DFT results

Crystal, Space group, Method, Lattice constant a [Å], Lattice constant c [Å]
YRh5SnP2, P4/mmm, DFT-r2SCAN, 4.015, 8.594